First-principles data

formula; space group; case; functional; result; lab value
CO; Pnma; -; r²SCAN+rVV10; magnetization M 0.00 μB/atom; -
FeW₂Ti(311) surface; Fm3̄m; -; DFT-r2SCAN; E_surf 2.66 J m⁻²; -
RuTl3H6; R-3m; double counting: fixed, bands: r2scan, kelvin: 600; r²SCAN+DMFT at 600 K with a fixed double counting, paramagnetic; "DMFT gap in the paramagnetic phase 0.0 eV; largest persistent on-site moment along one axis in the paramagnetic DMFT solution 0.60 μ_B; largest single-axis instantaneous local moment from dynamical mean-field theory 1.48 μ_B"; -
ZnInHfN3; Pm; -; DFT-r2SCAN; "ρ 8.30 g/cm^3; N(E_F) 0.015 per eV per atom"; -
MnY₄N₅; Pmmm; -; DFT-r2SCAN; atomic volume 13.6 Å³ per atom; -
Ga₃NiO₃; P6₃/m; -; DFT-r2SCAN; atomic volume 12.8 Å³ per atom; -
Bi₂Sn₅Ag₃; P3m1; -; r²SCAN+rVV10; formation energy 0.03 eV per atom; -
Ba2V2Se5; I4/mmm; -; DFT-r2SCAN; formation energy -1.28 eV per atom; -
TaLaBa₂O₆; C2/m; -; DFT-r2SCAN; formation energy -3.38 eV per atom; -
LiMgGeNbO₆; R3; -; DFT-PBEsol; atomic volume 10.0 Å³ per atom; -
VRuYO₆; P1̄; -; DFT-r2SCAN; "ρ 5.10 g/cm^3; energy relative to competing phases 122 meV/atom; crystal binding energy relative to isolated atoms 6.04 eV per atom"; -
KCo2Te2; Cmcm; (11-2) surface; DFT-r2SCAN; E_surf 0.21 J m⁻²; -
AlGaV₅Ti; Cmmm; -; DFT-r2SCAN; "shear modulus of elasticity 67 GPa; E-modulus 170 GPa"; -
AlPO₄; I4̄; -; DFT-HSE06; calculated E_gap 7.64 eV; AlPO4 (phase not stated): optical gap = 8.1 eV
RuNiW; P2₁/m; -; DFT-r2SCAN; "ρ 14.38 g/cm^3; energy relative to competing phases 33 meV/atom; crystal binding energy relative to isolated atoms 6.33 eV per atom; N(E_F) 0.58 per eV per atom"; -
VLaO₄; P6₂22; -; DFT-r2SCAN; magnetization M 0.00 μB/atom; -